Calculated properties

DFT (LDA) predicts that orthorhombic Al$_{4}$IrCuTa$_{4}$ (Amm2) has a DOS near E$_{F}$ (about ±0.2 eV) of 0.510 states/eV per atom.
DFT-PBEsol gives hexagonal Zn$_{3}$PtMg$_{3}$Ge$_{2}$ (P$\bar{6}$2m) a DOS near E$_{F}$ (about ±0.2 eV) of 0.285 states/eV per atom, a G$_{Hill}$ of 27.33 GPa, a Young's modulus E in the Hill approximation of 73.68 GPa, a second-order elastic constant C$_{11}$ of 116.6 GPa, a second-order elastic constant C$_{12}$ of 51.77 GPa and a second-order elastic constant C$_{13}$ of 67.49 GPa.